DFT results

With vdW-DF-cx, we obtain for hexagonal BaMg6Ag4 in No. 187 (strained +6.75% in shear between [11-20] and [0001]) an average DOS within approximately ±0.4 eV of the Fermi level of 0.522 states/eV per atom, a total energy per atom referenced to zero strain of 5.730 meV per atom and a shear stress component of 1.354 GPa.
Calculations on AuBiAs in P213 with PBEsol yield an average DOS within approximately ±0.4 eV of the Fermi level of 0.432 states/eV per atom, a G_VRH of 23.69 GPa, a polycrystalline Young's modulus (Hill) of 65.29 GPa, a c11 of 132.7 GPa, a c12 of 67.62 GPa and a c44 of 19.11 GPa.
Calculations on Ba3Nb2HfO9 in P-3m1 with vdW-DF-cx yield an average DOS within approximately ±0.4 eV of the Fermi level of 0.240 states/eV per atom.
With rev-vdW-DF2, we obtain for hexagonal ordered Zr0.125Ti0.875S in No. 187 (remark: doubtful: the average over energy may be far from the value at the Fermi level itself, and can even change the other way) an average DOS within approximately ±0.4 eV of the Fermi level of 0.347 states/eV per atom.
Calculations on monoclinic ordered Hf2.5Ti1.5Cr3 in No. 6 with HSE12s yield an average DOS within approximately ±0.4 eV of the Fermi level of 0.797 states/eV per atom.
Calculations on LaPdZn in Pnma with r2SCAN+SOC yield an average DOS within approximately ±0.4 eV of the Fermi level of 0.631 states/eV per atom.
With optPBE-vdW, we obtain for In3AlSb4 in P-1 (C2/m order with 42% unlike pairs) an average DOS within approximately ±0.4 eV of the Fermi level of 0.570 states/eV per atom.
With r2SCAN, we obtain for orthorhombic Zr2TiV6Mn3 in No. 71 an average DOS within approximately ±0.4 eV of the Fermi level of 0.990 states/eV per atom.
With PBEsol, we obtain for VNb2Mn3 in I4/mmm (on the lattice of TaNb2Mn3) an average DOS within approximately ±0.4 eV of the Fermi level of 0.605 states/eV per atom.
With WC, we obtain for hexagonal MgNi2Te3 in No. 182 (biaxially strained by +1.6% in the (0001) plane) an average DOS within approximately ±0.4 eV of the Fermi level of 0.638 states/eV per atom.
Calculations on cubic MoP2 in No. 205 with vdW-DF-cx yield an average DOS within approximately ±0.4 eV of the Fermi level of 0.973 states/eV per atom, a spin polarization near the Fermi level of 24.03 %, a largest local spin magnetic moment μ_spin of 1.540 μB and a ΔE relative to C2/m of 802.1 meV per atom.
Calculations on monoclinic ScBi3Ru2O9 in No. 12 with PBEsol yield an average DOS within approximately ±0.4 eV of the Fermi level of 0.441 states/eV per atom, a spin polarization near the Fermi level of -29.81 % and a largest local spin magnetic moment μ_spin of 0.623 μB.
Calculations on orthorhombic CoNi3Si4 in No. 26 ((001) in-plane biaxial strain of -4.5%, no out-of-plane cell relaxation) with r2SCAN yield an average DOS within approximately ±0.4 eV of the Fermi level of 0.243 states/eV per atom, a total energy per atom referenced to zero strain of 69.21 meV per atom and a mean in-plane normal stress in the tension-positive convention of -23.32 GPa.
Calculations on Al9In3N2 in P-3m1 with TM yield an average DOS within approximately ±0.4 eV of the Fermi level of 0.350 states/eV per atom.
With rev-vdW-DF2, we obtain for ZrTaNbMoS8 in Cm an average DOS within approximately ±0.4 eV of the Fermi level of 0.544 states/eV per atom.
With PBEsol, we obtain for orthorhombic Mn3Pt4Ni4 in No. 71 (biaxially strained by -1.5% in the (001) plane) (remark: not the ground state) an average DOS within approximately ±0.4 eV of the Fermi level of 1.343 states/eV per atom, a largest local spin magnetic moment μ_spin of 3.033 μB, a total energy per atom referenced to zero strain of 4.819 meV per atom and a mean in-plane normal stress in the tension-positive convention of -4.943 GPa.